First-principles data

| Compound | Symmetry | Case | Theory | Calculated band gap [eV] |
|---|---|---|---|---|
| Cd$_{2}$SSe | P3m1 | P3m1 order with 38% unlike pairs | PBE0@PBE | 2.29 |